- Ni$_8$PdP$_2$ (P$\bar{1}$): r2SCAN meta-GGA formation energy -0.23 eV/atom
- Ba(O2)3 (C2/c): r2SCAN meta-GGA effective density of valence states at 300 K 3.8e+19 per cm³, distance to the next valence band of its spin 0.27 eV, distance to the valence top of the other spin 0.74 eV
- Ca$_2$Ag$_4$Al$_5$ (Fmmm): r2SCAN meta-GGA plasma frequency 3.54 eV, rms Fermi velocity 6.20 ×10⁵ m/s, resistivity times mean free path 25.9 ×10⁻¹⁶ Ω m², lowest plasma frequency 2.94 eV, highest plasma frequency 3.94 eV, resistivity times mean free path along best axis 21.9 ×10⁻¹⁶ Ω m²
- RhAuZn$_2$ (P4/mmm): r2SCAN meta-GGA mean Bader charge (Rh) -0.40 e, mean Bader charge (Au) -0.64 e, mean Bader charge (Zn) 0.52 e
- Y$_2$Rh$_3$IrGe$_4$ (P$\bar{4}$m2): r2SCAN meta-GGA mean Bader charge (Y) 1.78 e, mean Bader charge (Rh) -0.67 e, mean Bader charge (Ir) -1.05 e, mean Bader charge (Ge) -0.12 e
- TiVMoCo (P4mm): r2SCAN meta-GGA interband ε2 (0.5 eV) 77, interband ε2 (0.75 eV) 59, interband ε2 (1 eV) 45, interband ε2 (1.25 eV) 44, interband ε2 (1.5 eV) 49, interband ε2 (2 eV) 34
- NaCu3TiS4 (P-43m): r2SCAN meta-GGA mean Bader charge (Na) 0.86 e, mean Bader charge (Cu) 0.49 e, mean Bader charge (Ti) 1.68 e, mean Bader charge (S) -1.00 e
- K2TlS2 (Cmc21): r2SCAN+rVV10 nearest neighbours (Tl–S) 2.71 Å, nearest neighbours (K–S) 3.07 Å